DFT results

r²SCAN run on LaPtSbO6 in P312, (0001)-plane biaxial strain: +0.8% finished: out-of-plane strain ε_⊥ for the (0001) orientation = -1.017 %